DFT results

With PET-MAD-S 1.6 (machine-learned potential), we obtain for tetragonal Pb3CdS2SeTe (I4mm, tetragonal) a softest optical mode frequency at q = 0 (negative if unstable) of -66.95 1/cm. With MACE-MPA-0 (machine-learned potential), we obtain for cubic HfBi12O20 (I23, cubic) a softest optical mode frequency at q = 0 (negative if unstable) of 30.56 1/cm. Calculations on trigonal Zn3Mg3Se5Te (P3m1, trigonal) with PET-OMat-S (machine-learned potential) yield a softest optical mode frequency at q = 0 (negative if unstable) of 27.07 1/cm. With PET-OMat-S (machine-learned potential), we obtain for Ga3AlSbAs3 (P3m1) a softest optical mode frequency at q = 0 (negative if unstable) of 37.72 1/cm. Calculations on tetragonal Al2AgS4 (P-42m, tetragonal) with GGA-PBEsol yield a softest optical mode frequency at q = 0 (negative if unstable) of 73.64 1/cm. Calculations on cubic In2Bi6N (Fm-3m, cubic) with MACE-MPA-0 (machine-learned potential) yield a softest optical mode frequency at q = 0 (negative if unstable) of -136.9 1/cm. With MACE-MPA-0 (machine-learned potential), we obtain for orthorhombic GaTi5 (Cmmm, orthorhombic) a softest optical mode frequency at q = 0 (negative if unstable) of 125.8 1/cm. With PET-OMAD-S (machine-learned potential), we obtain for LiCuSnTe3 (P21/m) a softest optical mode frequency at q = 0 (negative if unstable) of 17.21 1/cm.